Simulation summary

rhombohedral In$_2$SbTe$_4$ (space group R$\bar{3}$m, rhombohedral) | anisotropic Eliashberg theory in PBEsol | superconducting critical temperature T$_c$ (anisotropic Migdal–Eliashberg) 0.5 K
monoclinic Hf$_3$Ti$_2$NbN$_6$ (space group C2/m, monoclinic) | anisotropic Eliashberg theory in PBEsol | superconducting critical temperature T$_c$ (anisotropic Migdal–Eliashberg) 13.5 K
trigonal Mo$_2$Tc (space group P$\bar{3}$m1, trigonal) | anisotropic Eliashberg theory in PBEsol | superconducting critical temperature T$_c$ (anisotropic Migdal–Eliashberg) 23.3 K
hexagonal LiAuGe (space group P6$_3$/mmc, hexagonal) | anisotropic Eliashberg theory in PBEsol | superconducting critical temperature T$_c$ (anisotropic Migdal–Eliashberg) 3.1 K
rhombohedral Ca$_4$Ta$_3$NbN$_8$ (space group R$\bar{3}$m, rhombohedral) | anisotropic Eliashberg theory in PBEsol | superconducting critical temperature T$_c$ (anisotropic Migdal–Eliashberg) 12.2 K
cubic La$_6$MgIn (space group Fm$\bar{3}$m, cubic) | anisotropic Eliashberg theory in PBEsol | superconducting critical temperature T$_c$ (anisotropic Migdal–Eliashberg) 6.4 K